Within DFT-r2SCAN, Zn$_{3}$Al$_{2}$ in R$\bar{3}$m, No. 166 is found to have a 3d orbital population per Zn atom (occupied states) of 10, an occupied Zn 3d band centre relative to E$_{F}$ of -7.91 eV, a 3p orbital population per Al atom (occupied states) of 2.4 and an occupied Al 3p band centre relative to E$_{F}$ of -4.59 eV.
Within r²SCAN+rVV10, Cs$_{2}$TiBr$_{2}$F$_{4}$ in I4/mmm, No. 139 is found to have an EFG V$_{zz}$ (F) of 2.97 ×10²¹ V/m² and an EFG asymmetry parameter η at the F site of 0.52.